Simulation summary

compound, symmetry, case, theory, remark, result
Mg5Y6Bi, Immm, -, r²SCAN+SOC, -, "near-Fermi-level density of states (DOS, window half-width ≈ 0.4 eV) 0.752 states/eV per atom"
TiSi, Cmmm, "(010) face, d_slab = 8.3 Å", r²SCAN+rVV10, doubtful: it includes the strain energy of another functional's geometry, surface energy σ 1.43 J m⁻²
NiPtO4, P2/m, -, vdW-DF-C09, -, formation energy referenced to the P-3m1 phases of NiO2 and PtO2 24.09 meV per atom
K2VCl3F, Immm, "Se substituting for Cl (next to 1 V), 1 in 15", PBEsol, not the ground state, total spin moment per cell 14 Bohr magnetons; maximum local spin moment 2.200 Bohr magnetons
NbWMo2, Immm, "(100) face, d_slab = 7.9 Å", HISS, -, calculated E_gap 0.00 eV
Sc2GaAlN4, C2/m, "(010) surface, 6.1 Å film", PBEsol, -, electron affinity (EA) 2.65 eV
SrMgZn, P4/nmm, "(100) face, d_slab = 9.0 Å", HSE06, doubtful, "near-Fermi-level density of states (DOS, window half-width ≈ 0.2 eV) 0.653 states/eV per atom"
Nb2FePd, P4/mmm, -, LDA, -, "near-Fermi-level density of states (DOS, window half-width ≈ 0.4 eV) 0.945 states/eV per atom"
MnNiCu2, I-4m2, "(100) face, d_slab = 5.4 Å", PBEsol, -, net magnetization 1.12 Bohr magnetons per atom
K2NaAg3C6N6, P-31m, "neutral N vacancy defect, 36-atom simulation cell, with respect to the elemental phases", PBEsol+D3(BJ), doubtful: it includes the strain energy of another functional's geometry, defect formation energy 5.96 eV
AgS2TaO7, Cmcm, -, MACE-MPA-0+D3(BJ) (machine-learned potential), -, E_f -1.70 eV atom⁻¹
RhNiCuZn, F-43m, "(110) face, d_slab = 6.1 Å", LDA, -, net magnetization 0.13 Bohr magnetons per atom